First-principles data

formula & functional & remark & forward reaction barrier relative to the local minimum directly before the TS [eV] & ETS − E(local minimum just after the TS) [eV] \\
\hline
MoF3* → MoF2* + F* on Mo(110) & non-spin-polarized r²SCAN+rVV10//rev-vdW-DF2 in VASP & the same calculation in rev-vdW-DF2 missed its lab check; these minima needn't be the lowest & 0.026 & 0.847 \\
CH3N* → CH3* + N* on Ru(0001) & non-spin-polarized r²SCAN+rVV10//rev-vdW-DF2 & the same calculation in rev-vdW-DF2 missed its lab check; these minima needn't be the lowest & 1.456 & 1.769 \\
CF3CHO* → CF3CO* + H* on Ir(111) & non-spin-polarized r²SCAN+rVV10//rev-vdW-DF2 & the same calculation in rev-vdW-DF2 missed its lab check; these minima needn't be the lowest & 0.152 & 0.745 \\
CH3CHC(ads) → CH2CHC(ads) + H(ads) on TiSi(210) & non-spin-polarized r²SCAN+rVV10//rev-vdW-DF2 & the same calculation in rev-vdW-DF2 missed its lab check; these minima needn't be the lowest & 0.426 & 0.020 \\
scission of surface-bound CH2C into surface-bound CH2 and a carbon adatom on Rh(111) & non-spin-polarized r²SCAN+rVV10//rev-vdW-DF2 & the same calculation in rev-vdW-DF2 missed its lab check; these minima needn't be the lowest & 1.559 & 0.988 \\
SiICH2CHCH2(ads) → SiCH2CHCH2(ads) + I(ads) on CoSi2(111) & non-spin-polarized r²SCAN+rVV10//rev-vdW-DF2 in VASP & the same calculation in rev-vdW-DF2 missed its lab check; these minima needn't be the lowest & 0.143 & 0.032 \\
reaction SiBr3N(CH3)2* → SiBr2N(CH3)2* + Br* on C54-TiSi2(111) & non-spin-polarized r²SCAN+rVV10//rev-vdW-DF2 in VASP & the same calculation in rev-vdW-DF2 missed its lab check; these minima needn't be the lowest & 0.616 & 1.045 \\